{"formula": "CuMnZrS₄", "sg": "Imma", "xc": "r²SCAN", "C11 [GPa]": 146, "C12 [GPa]": 47.5, "C13 [GPa]": 67.1, "C22 [GPa]": 128, "C23 [GPa]": 70.5, "C33 [GPa]": 97.0}
{"formula": "Li₄CrSbO₆", "sg": "C2", "xc": "r2SCAN+U", "EFG Vzz (Cr) [×10²¹ V/m²]": 0.56, "asymmetry parameter of the electric field gradient at Cr": 0.11, "magnitude of the Cr quadrupole coupling constant [MHz]": 2.03, "highest nuclear quadrupole resonance frequency of chromium [MHz]": 1.01, "EFG Vzz (Sb) [×10²¹ V/m²]": 2.52, "asymmetry parameter of the electric field gradient at Sb": 0.88}
{"formula": "Tl₂SrCaBr₆", "sg": "R3", "xc": "r2SCAN+rVV10", "ΔE(VB1–VB2) [eV]": 0.01}
{"formula": "Y₂Au₃Ga₄Al", "sg": "P4̄m2", "xc": "r²SCAN", "orbital-resolved DOS at EF for Y 4d (eV⁻¹ per Y atom)": 0.64, "orbital-resolved DOS at EF for Au 5d (eV⁻¹ per Au atom)": 0.087, "orbital-resolved DOS at EF for Ga 4s (eV⁻¹ per Ga atom)": 0.026, "orbital-resolved DOS at EF for Ga 4p (eV⁻¹ per Ga atom)": 0.35, "orbital-resolved DOS at EF for Al 3p (eV⁻¹ per Al atom)": 0.17}